Q: What does PBE give for Cd2Bi [P63/mmc]?
A: The V/N is 27 A^3/atom.

Q: What does PBE+U give for ordered ZnTe0.25Se0.75 [R3m]?
A: The V/N is 25 A^3/atom.

Task: estimate the PBE+D3(BJ) result for GeSSe [P3m1].
Answer: average DOS within approximately ±0.2 eV of the Fermi level 0.206 states/eV per atom, G_Hill 20.73 GPa, polycrystalline Young's modulus (Hill) 52.90 GPa, elastic stiffness constant C11 122.0 GPa, elastic stiffness constant C12 54.71 GPa and elastic stiffness constant C13 13.61 GPa

Task: estimate the PBEsol result for RuNi3Ge2Si2 [Pm] ((001) plane strained biaxially by -3%).
Answer: unit cell dimension a 5.322 angstrom, b-axis lattice constant 3.010 angstrom, lattice constant c 6.226 angstrom, theoretical density 7.969 g/cm³, avg. NN distance rNN 2.313 angstrom and minimum first-shell distance around Ge 2.329 angstrom

Task: estimate the GW (G₀W₀@PBE) result for ordered Ga0.75Al0.25P [Amm2] ((001) plane strained biaxially by +1.5%).
Answer: computed band gap 1.9 eV

Q: What does PBE+U give for Mg2EuYNi8 [R3m]?
A: The unit cell dimension a is 4.974 angstrom and the lattice constant c is 24.37 angstrom.

Task: estimate the rigid-ion Morse (force field) result for ordered Ba0.5Sr0.5TiO3 [P4/mmm] (+3% uniaxial strain parallel to [001]).
Answer: V/N 13 A^3/atom

Task: estimate the LDA result for LaSc2S4I [P4/mmm] (-2% uniaxial strain parallel to [100]).
Answer: elastic strain energy 1.711 meV atom⁻¹ and uniaxial stress σ (positive in tension) -0.898 GPa